Simulation summary

* NiRh₃(010) surface (Pmmn): learned potential, on a structure that it relaxed and DFT didn't ΔE_N* (MLFF energy and relaxation, not DFT-relaxed) -0.27 eV, ΔE_O* (MLFF energy and relaxation, not DFT-relaxed) 0.49 eV, ΔE_N* − ΔE_O* (ML potential, geometry relaxed by the same potential and not by DFT) -0.76 eV